Simulation summary

At the r2SCAN molecular dynamics level, the recoil ejection of CuH from the surface of surface obtained by adding 13.7 H atoms per nm² to bare Cu(111) (whole CuH group kicked away from the surface along its normal, ligands shared with neighbours included, 9 Cu-Cu, 2 Cu-H and 2 H-Cu surface bonds, Cu 0.79 Å below the topmost atom, 0.66 nm² slab cell at 0 K) (remark: not checked against measurements) shows an estimated outward kinetic energy of the ejected Cu atom after a recoil of 5.716 eV of 0.22 eV and an estimated outward kinetic energy of the ejected Cu atom after a recoil of 7.608 eV of 2.18 eV.